Simulation summary

NbPd6Sb in P4/mmm
functional: PET-OMAD-S (machine-learned potential)
shear modulus (Hill average): 58.02 GPa
Young's modulus (Hill average): 156.9 GPa
elastic constant C11: 243.9 GPa
elastic constant C12: 128.5 GPa
elastic constant C13: 151.0 GPa
elastic constant C33: 246.2 GPa

TiMo3B4 in Pmm2, using the TiNb3B4 cell parameters
functional: r2SCAN
phonon-limited resistivity at 300 K: 28 μΩ cm

Sr3CaS3O in Amm2
functional: r2SCAN+D3(BJ)-ATM
hole mass (harmonic mean over directions): 0.742 m_e
highest zone-centre vibration of the computed cell: 318.4 cm⁻¹
energy of mixing from Sr3CaO4 and Sr3CaS4 in the Cmmm structure: 121.7 meV/atom

Sc2O3 (scandia) in P6_3/mmc, using the In2O3 cell parameters
functional: HSE06
calculated band gap: 4.6 eV
measured: unstrained Sc2O3 (Ia-3): band gap = 6.0 eV (approximate)

Cs2Na3LiBiAs in Pm
functional: r2SCAN+D3(BJ)
remark: doubtful
static dielectric constant: 12

Ga2AlBAs4 in I-42m, using the Ga2AlBP4 cell parameters
functional: DD-r2SCANH
calculated smallest direct gap: 1.556 eV

NiSnO3 (nickel stannate) in R-3, -1.5% [11-20] uniaxial strain
functional: PET-OMat-S (machine-learned potential)
volume: 11 Å³ per atom

HfGaAl in Imma
functional: PBEsol
phonon-limited resistivity at 300 K: 30 μΩ cm

Ba2SrO3 in Cmcm, at 1.5 GPa
functional: r2SCAN
volume: 19 Å³ per atom

Cd2SiTe4 in I-42m
functional: PBEsol
shear modulus (Hill average): 12.09 GPa
Young's modulus (Hill average): 31.31 GPa
elastic constant C11: 40.88 GPa
elastic constant C12: 13.32 GPa
elastic constant C13: 22.26 GPa

CaLaPdZn in F-43m
functional: r2SCAN
density of states within about 0.2 eV of the Fermi level: 0.687 states/eV per atom
mean Fermi velocity: 4.891 10⁵ m/s
Drude plasma energy (mean over directions): 4.611 eV
resistivity times mean free path, ρλ (mean over directions): 12.68 10⁻¹⁶ Ω m²

MoW3 in Immm, on the lattice of TaW3
functional: OFR2
density of states within about 0.2 eV of the Fermi level: 0.482 states/eV per atom
mean Fermi velocity: 7.095 10⁵ m/s